Task: estimate the r2SCAN ΔSCF on r2SCAN+rVV10 geometries result for an F atom (bonded to Si of the surface; one of 2 alike) of reacted F2 (split into 2 × F (on Si)) on Si0.5Ge0.5(100)-p(2×2) (clean, asymmetric-dimer model) (coverage 0.82 per nm²) (remark: not checked against measurements; one random arrangement of the alloy; other products may be lower).
Answer: ΔBE(F 1s) vs. F bonded to F in F2(g) -6.66 eV, initial-state part of the F 1s XPS chemical shift relative to fluorine bonded to one neighboring fluorine in F2 vapor -3.31 eV and final-state contribution to the F 1s core-level shift relative to F bonded to F in gas-phase F2 -3.35 eV

Task: estimate the r²SCAN result for a (44-81) twin in TaN (WC prototype) (remark: not checked against measurements).
Answer: work of cohesion of the perfect crystal across the grain-boundary planes 6.81 J/m²

Task: estimate the r²SCAN result for bromine at an interstitial site (Br_i) in Pd [Fm-3m] (most stable site, Br next to 6 Pd) (remark: run without spin, though r2SCAN would give the crystal moments).
Answer: smallest ħω of the three localized Br modes in a rigid host lattice 29 meV, Br LVM energy (middle of 3 modes, fixed host) 29 meV and energy of the highest of the three local vibrational modes of Br in a frozen host lattice 29 meV

Task: estimate the RPBE on r2SCAN geometries result for chromium diffusion by exchange with a vacancy in Ti5Si3 [P63/mcm] (on Ti's site, paired with a vacancy of Ti, rich limits set by the pure elements or spontaneous vacancies, ignoring other compounds) (remark: the same calculation in r2SCAN missed its lab check; diffusion in real samples may be far faster).
Answer: activation energy of diffusion with equilibrium vacancies, Ti-rich 5.52 eV and activation energy of diffusion with equilibrium vacancies, Si-rich 4.32 eV

Task: estimate the HSE06 on HSE06+D3(BJ) geometries result for a Hf atom (bonded to 5 O at 2.00 to 2.29 Å and 1 Hf at 3.79 Å; 2.0 Å from the defect's centre; 5.5 Å into the amorphous HfO2 from the interface) at an O vacancy (charge 0; 4.2 Å into the amorphous HfO2 from the interface) in a stack of a-HfO2/1L-WS2 heterostructure (remark: one small model of the interface).
Answer: IAO atomic charge of hafnium in the electronic ground state 1.25 e

Q: What does r2SCAN+rVV10 give for the removal of one surface atom as WO2Cl2(g) on (2×1) O/W(110) surface (1/2 ML O in 3-fold hollows) with an additional 14.2 adsorbed Cl per nm² (1.13 nm² cell) (remark: not checked against measurements; a rebuilt layer, which a real surface needn't reach; an upper bound)?
A: The lowest-energy removal cost among the sites examined, any ligands taken off the surface is 1.79 eV.

Q: What does TASK give for P substituting for Si, plus added H, near the interface of the HfO2/SiO2 stack on Si0.75Ge0.25(001) strained to Si (3.1 Å into the Si0.75Ge0.25 from interface 1, the upper (001) face of Si0.75Ge0.25 against SiO2) (remark: one site in one model; one charge is only metastable; the passivant doesn't stay bonded at the defect; the same calculation in HSE06 missed its lab check)?
A: The (+2/+1) charge transition level above the VBM of Si0.75Ge0.25 is -0.07 eV.

Q: What does RPBE//r2SCAN+rVV10 give for the reaction O-ZnCl* + H2O → O-Zn(OH)* + HCl (co-reactant's ligand exchange; following O-H* + ZnCl2 → O-ZnCl* + HCl; the grafted Zn is bonded to one O and two OH of the surface) on hydroxylated β-Ga2O3(010) surface (5.8 terminal OH nm⁻², 5.8 bridging OH nm⁻²) (1.37 nm² cell) (remark: r2SCAN+rVV10 missed its lab check on barriers; the barrier may be largely the molecule's release from another site; the reference surface relaxed to a lower form)?
A: The barrier height referenced to the adsorbed state is 1.15 eV, the energy of the transition state above the separated reactants is 1.02 eV, the reverse reaction barrier relative to the adsorbed product state is -0.01 eV and the effective energy barrier including the desorption step (largest climb from any state to any later state) is 1.17 eV.

Task: estimate the ωB97X-D3(BJ) result for the gas-phase ligand exchange Co(tmeda)Cl2 + Zn(C2H5)2 → Co(tmeda)(C2H5)Cl + Zn(C2H5)Cl (tmeda: tetramethylethylenediamine).
Answer: reaction entropy change ΔS at 298 K and a pressure of 1 bar -1.4 J/(mol K) and ZPE correction to ΔH_rxn -1.9 kJ mol⁻¹

Q: What does r²SCAN give for C on S's site next to C on S's site in 2H-MoS2 [P63/mmc] (2H polytype, at the measured lattice, charge -2, D3h symmetry, local vibrational mode: the 2nd highest of 4, shared by the defect's C and C, 2-fold degenerate)?
A: The fraction of the mode's kinetic energy on the other of the two defect C atoms is 0.46, the proportion of the vibrational mode's kinetic energy carried by one atom of the defect's carbon pair is 0.44, the mode KE fraction on one Mo at 2.03 Å from defect C (higher of 2 values) is 0.03, the mode KE fraction on one Mo at 2.03 Å from defect C (lower of 2 values) is 0.03 and the squared amplitude of the normalized mass-weighted eigenvector on a Mo atom 2.02 Å from the defect C is 0.03.

Task: estimate the ωB97M-V//r2SCAN+rVV10 result for the reaction Hf(tfac)* + 3 F* → Hf vacancy + HfF3(tfac)(g) (tfac = trifluoroacetylacetonate) at a top Hf atom (originally bonded to 6 F; already out on the surface, 6.3 Å from its lattice site) on F-terminated m-HfO2(-111) (18.3 F nm⁻²) (in a rebuilt form of the surface, 1.31 nm² cell) (remark: not checked against measurements; the surface has many rebuilt forms, and lower ones may exist; the surface is metastable, as it has a lower form).
Answer: energy to desorb the etch product 3.57 eV

Q: What does r2SCAN+rVV10 give for the band of the bend of OH bonded to Si (the higher in wavenumber of 2 such; one mode per cell) at the reacting site after the step Ru(chd)(CO)3 → Ru(chd)(CO)2* + CO (chd = 1,3-cyclohexadiene) on α-cristobalite SiO2(101) with 4.9 single silanols per nm² (1.6 nm² cell) (remark: not checked against measurements; the product may have lower forms)?
A: The absolute IR intensity A per cell (E-field perpendicular to the surface) is 0.0 km/mol.

Task: estimate the r²SCAN result for a free-standing 3.14 nm thick (001) film of IrSi [Pnma] (40 atomic layers, both faces Si-terminated and cut 0.89 Å above the next Ir layer, 300 K, current along [010], by projection on atomic spheres).
Answer: fraction of the ballistic conductance carried by surface states (more than 75% of their weight within 5 Å of the surface) 17 %

Task: estimate the HSE06 result for the zinc–gallium complex (Zn_In–Ga_In) in c-In2O3 (charge 0, spin 1/2, on the In site with 6 O at a mean 2.18 Å and the In site with 6 O at a mean 2.19 Å, about C1 symmetry, nucleus: In with 6 O at 2.13 to 2.31 Å, 2.31 Å from the atom with the most spin) (remark: a lower, rearranged state exists).
Answer: e²Qq/h of ¹¹⁵In 180 MHz, EFG asymmetry (V_xx − V_yy)/V_zz 0.79, local spin population from Voronoi analysis -0.005 electrons, site-projected net spin of s character (PAW sphere) -0.002 electrons, p-orbital spin population in the atom's PAW sphere -0.004 electrons and integrated d spin density inside the atomic PAW sphere -0.001 electrons

Q: What does ωB97M-V/SMD//B3LYP-D4 give for the second transition state in the aqueous cleavage of the Sn-O bond of Sn(OH)3-OIn(OH)2(H2O) (a cluster model of an oxide of In, Ga, Zn or Sn, such as IGZO or ITO) by HF with H3O⁺ (3 further explicit waters, etchant at 1 mol/L, its parts already together, a path on which the metal first binds the new group; at this point: 2 H transfers)?
A: The Sn-O Wiberg bond order (bond to the leaving group) is 0.31, the IAO net charge q(Sn) of the central atom is 2.00 e and the leaving O atom charge (IAO) is -0.74 e.

Task: estimate the r²SCAN result for cleavage through a sheet of N on Si sites in the (111) plane of CoSi2 [Fm-3m] (fluorite-type structure, 2.05 N per nm² or 1 per 4 primitive cells of the plane, neutral cell, cut between atomic planes 1.53 Å apart, with Si outermost on both sides, with N on the relaxed surface after cleaving) (remark: r2SCAN probably overstates the clean faces' magnetism).
Answer: vacuum work function (of the face with N) 5.03 eV

Q: What does r2SCAN+rVV10 give for the reaction SiH3(NiPr2) → SiH3* + NiPr2* (dissociative adsorption) on unpassivated Ge(100) p(2×2) surface with buckled dimers (1.28 nm² cell)?
A: The product-state bond length of the newly formed Si–Ge bond is 2.37 Å and the product-state bond length of the newly formed N–Ge bond is 1.86 Å.

Task: estimate the optB88-vdW//rev-vdW-DF2 result for CH3OH adsorbed on Ir(111) precovered with 3.9 CO per nm² (1.03 nm² cell) (remark: the same calculation in rev-vdW-DF2 missed its lab check on clean surfaces).
Answer: adsorption energy (negative values indicate binding) -0.62 eV and shift in adsorption energy vs. the clean surface (positive if weaker) 0.11 eV

Q: What does r2SCAN molecular dynamics give for the recoil ejection of O from the surface of rearranged form of fluorinated wurtzite ZnO(10-10), with F (kick along the outward normal to the O atom, which has 3 O-Zn bonds to the surface and lies 1.73 Å below the highest atom, 1.34 nm² cell at 0 K, one trajectory after a recoil of 7.284 eV)?
A: The displacement of O along the outward surface normal after 5.88 fs is 0.54 Å, the displacement of O along the outward surface normal after 12.64 fs is 1.07 Å, the displacement of O along the outward surface normal after 20.09 fs is 1.50 Å, the displacement of O along the outward surface normal after 32.65 fs is 2.03 Å, the displacement of O along the outward surface normal after 49 fs is 2.54 Å and the displacement of O along the outward surface normal after 70 fs is 3.06 Å.

Q: What does PBEsol ΔSCF on r2SCAN+rVV10 geometries give for an Al atom (bonded to 2 C and Cl, and to O of the surface) of intact adsorbed AlMe2Cl on HfO2 (amorphous, 6.7 surface F per nm²) (coverage 0.84 per nm²) (remark: its lab check passed, but had no case like this; one small patch, and a learned potential made the glass; the surface is metastable, as it has a lower form; its calibration, in a metal, may not carry over)?
A: The BE(Al 2p3/2) relative to E_vac of the surface prior to adsorption (single-line experimental calibration) is 78.70 eV.

Q: What does HSE06 give for interstitial Ag in cubic Sc2O3 [Ia-3] (remark: a lower state may be missing; less sure for a partly filled d or f shell; the host's gap may be too narrow; this method missed its lab check)?
A: The (3+/2+) thermodynamic transition level above the valence band edge is 0.63 eV, the (3+/2+) thermodynamic transition level below the conduction band edge is 5.08 eV, the (2+/+) thermodynamic transition level above the valence band edge is 1.01 eV and the (2+/+) thermodynamic transition level below the conduction band edge is 4.71 eV.

Task: estimate the r²SCAN result for zirconium incorporated on the zinc sublattice (Zr_Zn) in MgZn3Se4 [P-43m] (an ordered alloy).
Answer: Q_Bader(Zr), q = +2 2.02 e, Q_Bader(Zr), q = +1 1.75 e and Q_Bader(Zr), q = 0 1.40 e

Q: What does transition-state theory on RPBE with PBEsol's prefactor give for Ag adatom at a close-packed Rh(100) step (remark: the same calculation in r2SCAN+rVV10 missed its lab check on barriers)?
A: The single-path rate of terrace migration by hopping at 25 °C is 1.7e+06 s⁻¹, the single-path rate of terrace migration by hopping at 100 °C is 2.9e+07 s⁻¹, the single-path rate of terrace migration by hopping at 250 °C is 7.6e+08 s⁻¹ and the single-path rate of terrace migration by hopping at 400 °C is 4.6e+09 s⁻¹.

Q: What does transition-state theory on PBEsol with r2SCAN+rVV10's prefactor give for an isolated W adatom at the A-type step (square microfacet) of Cu(111) (remark: the same calculation in r2SCAN+rVV10 missed its lab check on barriers; the adatom is metastable, as it's lower once it enters or rearranges the surface)?
A: The rate constant k(25 °C) per path for hops along the step's lower edge is 69000 s⁻¹, the rate constant k(100 °C) per path for hops along the step's lower edge is 2.2e+06 s⁻¹, the rate constant k(250 °C) per path for hops along the step's lower edge is 1.2e+08 s⁻¹ and the rate constant k(400 °C) per path for hops along the step's lower edge is 1.1e+09 s⁻¹.

Q: What does HSE06 ΔSCF on r2SCAN geometries give for an O atom (neighbours Zn at 1.90 Å (which has 3 O), Zn at 1.94 Å (4 O), Zn at 1.98 Å (4 O), Zn at 2.03 Å (4 O); 3.02 Å from the defect) at an O vacancy (charge 0; the missing O was bonded to 1 In and 3 Zn; nearest metals In at 2.1 Å, Zn at 2.2 Å, Zn at 2.5 Å, Zn at 2.7 Å and Zn at 3.1 Å) in amorphous In-Zn-O with In:Zn = 1:5 (remark: not checked against measurements; a learned potential made the glass; it may ionize in a larger cell)?
A: The XPS chemical shift ΔE_b of the O 1s level relative to its mean in the defect-free film is 0.43 eV.

Q: What does binary-encounter-Bethe (BEB) theory on G0W0 levels//ωB97X-D3(BJ) give for gaseous InMe3(OH2) (name: aquatrimethylindium) (remark: not checked against measurements)?
A: The k_ion (Maxwellian electrons, k_BT = 2 eV) is 6e-16 m³/s, the k_ion (Maxwellian electrons, k_BT = 3 eV) is 4.3e-15 m³/s, the k_ion (Maxwellian electrons, k_BT = 5 eV) is 2.5e-14 m³/s and the k_ion (Maxwellian electrons, k_BT = 10 eV) is 1.3e-13 m³/s.

Q: What does rev-vdW-DF2//r2SCAN+rVV10 give for the reaction OH(surface) + HF(g) → F(surface) + H2O(g) on OH-terminated MgO(111) (initial bridging hydroxyl density 13.1 nm⁻²) with 3.3 OH/nm² exchanged for F (0.92 nm² cell) (remark: not checked against measurements)?
A: The average reaction energy from zero to this coverage is -0.89 eV and the average reaction energy from 1.1 per nm² to this coverage is -0.87 eV.

Task: estimate the PBEsol result for AlN in the NaCl (B1) structure containing 25% beryllium and 25% germanium on the metal sites (stress-free, one quasi-random Al24Be12Ge12N48 cell) (remark: not checked against measurements).
Answer: a lattice parameter 4.052 Å

Task: estimate the HSE06 on r2SCAN geometries result for a Zn atom (bonded to 5 O at 1.94 to 2.48 Å) in amorphous In-Ga-Zn oxide (In:Ga:Zn = 1:4:1) (defect-free, quenched sample 4) (remark: such values missed their lab check; a learned potential made the glass).
Answer: nuclear quadrupole coupling constant C_Q of ⁶⁷Zn 22.0 MHz

Task: estimate the HSE06 result for the magnesium–carbon complex (Mg_Zr–C_O) in baddeleyite (ZrO2) (charge -1, spin 1/2, on the O site with 3 Zr at a mean 2.09 Å, about C1 symmetry, nucleus: Zr with 6 O at 2.05 to 2.29 Å and 1 C at 2.61 Å, 2.61 Å from the atom with the most spin) (remark: this charge is never the stable one; the isotropic part is numerically unsure by about 3 MHz; the isotropic part lacks core polarization).
Answer: a_iso(⁹¹Zr) -66.2 MHz

Q: What does r²SCAN give for a Zn atom (bonded to 5 O; 2.35 Å from the defect) at interstitial H (charge -1; as a hydroxyl; nearest metals Zn at 2.2 Å, Zn at 2.4 Å, Zn at 2.4 Å, Zn at 2.4 Å and Zn at 2.7 Å) in amorphous Ga-Zn-O with Ga:Zn = 1:2 (remark: not checked against measurements; a learned potential made the glass; metals trap two of the electrons, and in HSE06 such forms are almost never as stable as charge +1; includes a lasting rearrangement of the glass; without the cell's charged background, about 0.2 eV higher per unit of positive charge; with the core hole its sign may differ)?
A: The initial-state Zn 1s core-level shift (CLS) from the mean Zn binding energy in the defect-free film is 0.02 eV and the Zn 1s binding energy shift without final-state effects, relative to the same atom in the absence of the defect is 0.24 eV.

Q: What does HSE06 on r2SCAN geometries give for an O atom (bonded to 1 In and 2 Zn; 3.20 Å from the defect) at an O vacancy (charge +2; the missing O was bonded to 1 In and 2 Zn; nearest metals Zn at 2.1 Å, Zn at 2.1 Å, In at 2.5 Å, In at 3.4 Å and Zn at 3.5 Å) in amorphous In-Zn oxide (In:Zn = 1:1) (remark: such values missed their lab check; a learned potential made the glass)?
A: The oxygen-17 quadrupolar coupling C_Q is -3.49 MHz.